Calculated properties

C7Nb3Ta4 (space group #160) / PET-OMat-S (machine-learned potential) / shear modulus (Hill average): 170.1 GPa / Young's modulus (Hill average): 429.7 GPa / elastic constant C11: 516.8 GPa / elastic constant C12: 176.4 GPa / elastic constant C13: 212.4 GPa / elastic constant C33: 480.8 GPa
HfN3NbTi (space group #107) / PET-OMat-S (machine-learned potential) / shear modulus (Hill average): 119.0 GPa / Young's modulus (Hill average): 309.8 GPa / elastic constant C11: 460.3 GPa / elastic constant C12: 230.4 GPa / elastic constant C13: 127.1 GPa / elastic constant C33: 456.0 GPa
C2FeMnO6 (space group #148) / PET-OMat-S (machine-learned potential) / shear modulus (Hill average): 47.48 GPa / Young's modulus (Hill average): 123.1 GPa / elastic constant C11: 202.8 GPa / elastic constant C12: 77.61 GPa / elastic constant C13: 60.97 GPa / elastic constant C33: 128.9 GPa
CoFe4Ni2Pd (space group #38) / EAM (force field) / shear modulus (Hill average): 41.14 GPa / Young's modulus (Hill average): 112.4 GPa